Calculated properties

According to r2SCAN, Ca3Cu6Ga5 [Immm] has a DOS(E_F) of 0.37 per eV per atom. According to r2SCAN+rVV10, HgAsP [Cm] has a density of states at the Fermi level with spin-orbit coupling of 0.16 per eV per atom.